{"formula": "Zn₂Ti₃Se₂S₆", "sg": "P4₃32", "xc": "r²SCAN+rVV10", "magnetic moment [Bohr magnetons per atom]": 0.00}
{"formula": "Cs2AgTaTe4", "sg": "Fddd", "xc": "DFT-r2SCAN", "magnetic moment [Bohr magnetons per atom]": 0.00}
{"formula": "Li₄HgCd₃S₆", "sg": "P4₂cm", "xc": "r²SCAN+rVV10", "magnetic moment [Bohr magnetons per atom]": 0.00}
{"formula": "YInO₂", "sg": "R3̄m", "xc": "r²SCAN+rVV10", "magnetic moment [Bohr magnetons per atom]": 0.00}
{"formula": "ThIr4Pt8", "sg": "I4/mmm", "xc": "DFT-r2SCAN", "magnetic moment [Bohr magnetons per atom]": 0.00}
{"formula": "RaSmCdPSe₂", "sg": "Cmcm", "xc": "r²SCAN+rVV10", "remark": "4f moments left out", "magnetic moment [Bohr magnetons per atom]": 0.00}
{"formula": "Lu₆PdGe₂Si₈", "sg": "Pmm2", "xc": "DFT-r2SCAN", "magnetic moment [Bohr magnetons per atom]": 0.00}
{"formula": "Hg₂GeSiP₄", "sg": "I4̄", "xc": "DFT-r2SCAN", "magnetic moment [Bohr magnetons per atom]": 0.00}
{"formula": "VReSi₄", "sg": "P2₁/m", "xc": "DFT-r2SCAN", "magnetic moment [Bohr magnetons per atom]": 0.00}
{"formula": "VFe3Co4", "sg": "R-3m", "xc": "DFT-r2SCAN", "magnetic moment [Bohr magnetons per atom]": 2.04}
{"formula": "VN", "sg": "P6₃/mmc", "xc": "DFT-r2SCAN", "magnetic moment [Bohr magnetons per atom]": 0.00}
{"formula": "Y₇TiGeW₇O₃₂", "sg": "P1", "xc": "r²SCAN+U", "remark": "the magnetic order is undecided", "magnetic moment [Bohr magnetons per atom]": 0.15}